First-principles data

According to PBEsol, Al3CuNi2 (space group P-3m1) has a volume of 12.0 Å3/atom.
At the PET-OMat-S (machine-learned potential) level, Zn6S5Te (space group Cm) shows a minimum optical phonon frequency ω_min at the Γ point (imaginary modes negative) of 43.92 1/cm.
According to PBEsol, MnMgO2 (space group P4/mmm) (remark: not the ground state) has a density of electronic states g(E) within roughly 0.4 eV on either side of the Fermi level of 0.257 states/eV per atom, a degree of spin polarisation around E_F of 9.61 %, a largest normal-mode wavenumber at the simulation cell's Brillouin-zone center of 483.4 1/cm, a maximum site-projected spin moment of 4.127 μB, a Hill shear modulus of 73.44 GPa and an E_VRH of 185.5 GPa.
At the rSCAN level, ZnBe2Se3 (space group Cc) ((001)-plane biaxial strain: +1.2%) shows a theoretical E_g (direct) of 3.352 eV.
According to r2SCAN, Sr3Ti2SnO9 (space group P-3m1) (remark: without LO-TO splitting) has an ω_max(Γ) of 835 1/cm.
According to PBEsol, Al4GaP2As3 (space group R3m) has a volume of 21.8 Å3/atom.
According to r2SCAN, TaAu3Te4 (space group P-43m) (remark: without LO-TO splitting) has an ω_max(Γ) of 191 1/cm.
At the WC level, VHf3P4 (space group P3m1) shows a theoretical bandgap of 0.00 eV.
At the SCAN level, Ag2MgBaSi (space group I-4m2) shows a density of electronic states g(E) within roughly 0.2 eV on either side of the Fermi level of 0.383 states/eV per atom.
At the r2SCAN+rVV10 level, AgIn2AsS2 (space group I-4m2) (at 1 GPa) shows a theoretical bandgap of 0.27 eV.
According to PBEsol, La6N2O2Se3S (space group Cm) has a volume of 23.1 Å3/atom.
According to r2SCAN, In2Ba (space group Imma) has a minimum optical phonon frequency ω_min at the Γ point (imaginary modes negative) of 61.82 1/cm.
According to LDA, Hg4S2SeTe (space group R3m) has a ΔH_f of -0.20 eV/atom.
According to PBEsol, Be4Li2NaKSb3P (space group Cm) (remark: doubtful: the cell and its end members may not have kept one structure) has an alloy formation enthalpy from the C2/m parent compounds KNaLi2Be4P4 and KNaLi2Be4Sb4 of 19.32 meV per atom.
At the PBEsol level, Zr4Si2CN (space group P-3m1) (-1.5% biaxial strain in the (0001) plane) shows a minimum optical phonon frequency ω_min at the Γ point (imaginary modes negative) of 86.78 1/cm.
According to HSE06, SnZrBa2O6 (space group Fm-3m) has a ΔH_f of -2.86 eV/atom.